DFT results

At the r2SCAN meta-GGA level, the neutral O interstitial in HfZr2C2N (space group P3m1, No. 156) (24-site supercell, all Δμ = 0 relative to the elemental phases) shows a ΔEf of -0.24 eV.